HSE gives a B atom occupying a Be lattice site in BeO4Te (I-4, #82) (sublattice concentration 1/5) (remark: doubtful) a total spin moment ms of the cell of 0.246 μ_B and a largest local spin magnetic moment μ_spin of 0.010 μ_B.
BLYP+D3(BJ) predicts that an Al2GaP3(1 0 0) slab (Imm2, #44) (5.8 Å thin film) has an E_vac − E_CBM of 4.61 eV.